Compound, Case, Theory, Remark, Standard deviation over sites at the top of the valence band of the formation energy (charge +2) [eV]
peroxide-type STH defect (q = +2) in a-InGaZnO4, "Fermi level at the conduction band minimum, against the perfect film", r²SCAN, "a learned potential made the glass; not checked against measurements, and a related check on crystals missed", 0.35
peroxide O-O bond arising from self-trapping of holes (net charge +2) in amorphous In-Ga-Zn-O with [In]:[Ga]:[Zn] = 5:1:6, "Fermi level at the conduction band minimum, against the perfect film", HISS, "a learned potential made the glass; not checked against measurements, and a related check on crystals missed", 0.25